DFT results

compound & space group & system & method & remark & phonon mean free path Λ corresponding to a normalized cumulative thermal conductivity of 50% [nm] \\
\hline
ZnInGaO4 & R3m & Cr on In's site, ordered model, neutral, 3 unpaired electrons, 1e20 defects/cm³, 300 K, relaxation-time approximation & PBEsol (partly with r2SCAN force constants) + T-matrix and Boltzmann transport & the same calculation in r2SCAN missed its lab check; leaves out scattering by the defect's spin or reorientation; the real, disordered material conducts heat much less well & 190 \\